First-principles data

PBEsol on HSE06 geometries run on wurtzite aluminium nitride, Mg–C defect pair (Mg_{Al}–C_{N}), charge +1, spin 1/2, about C1 symmetry, nucleus: N with 4 Al at 1.85 to 1.90 Å, 3.09 Å from the atom with the most spin (remark: this charge is never the stable one) finished: a_iso(¹⁴N) = 6.26 MHz, dipolar hyperfine coupling T of ¹⁴N (A∥ = A_iso + 2T) = 2.43 MHz, C_Q(¹⁴N) = -0.34 MHz, spin density integrated over the atom's Voronoi cell = 0.046 electrons